Calculated properties

| Formula | Symmetry | Theory | Result | measured |
|---|---|---|---|---|
| Li6Zr2O7 | C2/c, no. 15 | HSE06 hybrid DFT | E_form -2.67 eV/atom | - |
| scheelite CaWO4 | - | r2SCAN+U, quasi-harmonic to first order | orientation-averaged CLTE at 300 K calculated with r²SCAN+U 11.9 ppm/°C; r²SCAN+U average coefficient of linear thermal expansion between 300 and 1000 K 13.2 ppm/°C; r2SCAN+U Grüneisen parameter γ at 300 K 1.22; (∂p/∂T)_V (300 K, r2SCAN+U) 2.91 MPa/K | linear thermal expansion coefficient = 14.1 10⁻⁶/K (scheelite, polycrystal, 298 to 1123 K, dilatometry), Grüneisen parameter = 1.13 (tetragonal, 295 K, Hill average of single-crystal elastic constants) |